Crystal	Space group	System	Functional	Result
Hf3Nb3B4	Amm2	-	PET-OMat-S (machine-learned potential)	polycrystalline shear wave velocity 3.289 km s⁻¹; Debye temperature from elastic constants 454.9 K
Rb2LiMnH6	P-3m1	-	GGA-PBEsol	elastic constant C44 5.07 GPa; largest local spin magnetic moment μ_spin 1.659 Bohr magnetons; isotropic Poisson ratio (VRH) 0.248; polycrystalline P-wave velocity 3.350 km s⁻¹; polycrystalline shear wave velocity 1.940 km s⁻¹; Debye temperature from elastic constants 263.5 K
Y3Sn7	Cmmm	(100) surface, 8.7 Å film	r2SCAN+rVV10	calculated bandgap 0.00 eV
Au4InSn2 (010)	Pbam	slab thickness = 10.4 Å	GGA-PBEsol	surface energy σ 0.71 J/m2